Computed values

Formula, Case, Theory, Remark, Result
N2O/Ru(0001), -, rev-vdW-DF2, "some starts fell apart, so it may be short-lived", vibrational zero-point energy change accompanying adsorption -0.04 eV; q_Bader(ads) -1.16 e; adsorption-induced work function change at a coverage of one adsorbate per 1.02 nm² 0.33 eV; highest adsorbate normal-mode frequency (harmonic approximation) 849 cm^-1
"amorphous mixed oxide of indium, gallium and zinc in the atomic proportions 1:1:2", "O atom (neighbours Zn at 1.86 Å (which has 3 O), Zn at 2.06 Å (5 O), Zn at 2.08 Å (4 O), Zn at 2.18 Å (4 O); 3.28 Å from the defect) at an O vacancy (charge +1; the missing O was bonded to 2 In and 2 Zn; nearest metals Zn at 2.0 Å, In at 2.1 Å, In at 2.3 Å, Zn at 2.5 Å and In at 3.2 Å)", LAK on r2SCAN geometries, a learned potential made the glass; this form is never the stable one in HSE06, Ns↑ − Ns↓ in the atom's PAW sphere 0.003 electrons; α minus β p-electron population in the atom's PAW sphere 0.039 electrons